Computed values

Crystal & Space group & Case & Functional & Remark & Result \\
\hline
ZrCo6Ge6 & P6/mmm & +1% biaxial strain in the (0001) plane & r2SCAN+rVV10 & - & DOS within ~0.4 eV of E$_{F}$ 0.585 states/eV per atom; strain-induced change in total energy 2.705 meV atom⁻¹; average in-plane normal stress (+ tensile, − compressive) 3.357 GPa \\
Au$_{3}$Mg & #221 & - & DFT-PBE & - & bulk modulus 111 GPa \\
K4PtNiH4 & P4/mmm & - & DFT-PBE & doubtful: it includes the strain energy of another functional's geometry & E$_{form}$ -0.1 eV atom⁻¹ \\
SrCuHfO$_{4}$ & #107 & - & DFT-PBEsol & - & E$_{form}$ -2.5 eV atom⁻¹ \\
SrMn2As2 & P-3m1 & - & SevenNet-l3i5 (machine-learned potential) & - & average volume per atom 21 Å^3/atom \\
GeC7 & P-43m & -1% biaxial strain in the (001) plane & GFN1-xTB (tight binding) & - & theoretical direct band gap 4.376 eV \\
ZrMoS$_{4}$ & - & 2D sheet & DFT-PBE & - & DOS within ~0.2 eV of E$_{F}$ 0.607 states/eV per atom \\
SrAl2HfO6 & R32 & - & DFT-PBEsol & - & electron effective mass m* 0.65 m_0 \\
Ru$_{4}$BiP & #99 & - & rev-vdW-DF2 & doubtful: it includes the strain energy of another functional's geometry & E$_{form}$ 0.3 eV atom⁻¹ \\
SrTl$_{2}$ & #194 & - & MACE-MPA-0 (machine-learned potential) & - & E$_{form}$ -0.3 eV atom⁻¹ \\
Ba$_{3}$In$_{2}$O$_{3}$Te$_{3}$ & #44 & - & MACE-MPA-0 (machine-learned potential) & - & average volume per atom 30 Å^3/atom \\
Ga4PAsSb2 & Cm & -1.6% biaxial strain in the (001) plane & SevenNet-0 (machine-learned potential) & - & average volume per atom 25 Å^3/atom \\
ordered AlP$_{0.25}$As$_{0.75}$ & #38 & - & DFT-PBE & - & average volume per atom 23 Å^3/atom \\
ordered Ga$_{1.5}$In$_{0.5}$O$_{3}$ & #146 & - & DFT (r2SCAN) & doubtful & direction-averaged hole mass m$_{h}$ (harmonic mean) 1.512 m_0 \\
YAlO$_{3}$ & #167 & (0001) in-plane biaxial strain of +1.5% & DFT-PBEsol & - & lowest Γ-point phonon frequency excluding acoustic modes (imaginary reported as negative) 49.85 cm-1 \\
ordered In$_{1.5}$Al$_{1.5}$N$_{2}$As & #156 & - & DFT (r2SCAN) & - & theoretical band gap E$_{g}$ 0.0 eV \\
GeSi$_{2}$O$_{6}$ & #5 & - & HSE03 & - & theoretical band gap E$_{g}$ 6.4 eV \\
CdFe$_{2}$O$_{4}$ & #141 & - & AM05 & - & largest single-site spin moment (m$_{max}$) 3.511 μ_B \\
ordered MoS$_{1.5}$Se$_{0.5}$ & #25 & - & PBE+D3(BJ) & - & unit-cell parameter a 3.179 angstrom; lattice constant b 12.26 angstrom; unit-cell edge length c 5.502 angstrom; volumetric mass density 5.684 g/cm3; nearest-neighbor distance averaged over all atoms 2.419 angstrom \\
ordered NiSe$_{0.25}$Te$_{0.75}$ & #164 & P$\bar{3}$m1-ordered, unlike-pair fraction 25% & optB86b-vdW & doubtful: the average over energy may be far from the value at the Fermi level itself, and can even change the other way & DOS within ~0.4 eV of E$_{F}$ 0.687 states/eV per atom \\
AgInAsCl & P3m1 & +2% biaxial strain in the (0001) plane & DFT (r2SCAN) & without LO-TO splitting & maximum zone-center phonon frequency (no LO-TO splitting) 225 cm-1 \\
Ti$_{3}$Nb$_{3}$C$_{4}$Si$_{2}$ & #156 & - & SevenNet-l3i5 (machine-learned potential) & without LO-TO splitting & maximum zone-center phonon frequency (no LO-TO splitting) 628 cm-1 \\
Ga7P3Sb4 & R3m & +2% uniaxial strain along [0001] & BLYP+D3(BJ) & - & strain-induced change in total energy 3.559 meV atom⁻¹; uniaxial stress (tension positive) 2.258 GPa \\
HfSi$_{3}$O$_{8}$ & #3 & - & SevenNet-0 (machine-learned potential) & - & E$_{form}$ -2.7 eV atom⁻¹ \\
BaSrTiPbO$_{6}$ & #25 & - & PBE+rVV10L & doubtful & direction-averaged hole mass m$_{h}$ (harmonic mean) 1.209 m_0 \\
Ga$_{3}$P$_{2}$As & #44 & - & PW91 & - & average volume per atom 22 Å^3/atom \\
LaBiAl$_{2}$O$_{6}$ & #164 & - & SCAN & - & direction-averaged hole mass m$_{h}$ (harmonic mean) 1.970 m_0 \\
ordered Mg$_{0.5}$Zn$_{0.5}$Te & #156 & (0001) in-plane biaxial strain of -1.2% & PBE+D3 & - & electron effective mass m* 0.13 m_0 \\
face-centered cubic Nb & - & - & DFT (LDA) & - & DOS within ~0.2 eV of E$_{F}$ 1.553 states/eV per atom; mean magnitude of the group velocity on the Fermi surface 4.865 10⁵ m/s \\
WTiS$_{2}$Se$_{2}$ & #187 & - & PBE+D3(BJ) & - & average volume per atom 19 Å^3/atom \\
ordered Ge$_{0.75}$Si$_{0.25}$ & #164 & -0.8% uniaxial strain parallel to [0001] & hybrid DFT (HSE06) & - & theoretical band gap E$_{g}$ 0.7 eV \\
tetragonal Sr$_{2}$MgWO$_{6}$ & - & (001) in-plane biaxial strain of -2.4% & DFT (LDA) & doubtful & direction-averaged hole mass m$_{h}$ (harmonic mean) 8.075 m_0 \\